Computed values

According to r2SCAN, CaYCu2Ge2 [P-3m1] has a reflectance dip wavelength of 410 nm and a R at the reflectance dip of 23 %.

At the r2SCAN level, Li2RhAl [F-43m, No. 216] shows a reflectance dip wavelength of 700 nm and a R at the reflectance dip of 63 %.

At the r2SCAN level, LaAgGa3 [I-4m2, No. 119] shows a reflectance dip wavelength of 740 nm and a R at the reflectance dip of 54 %.

According to r2SCAN, MnNi2Cu [P4/mmm, No. 123] has a reflectance dip wavelength of 390 nm and a R at the reflectance dip of 54 %.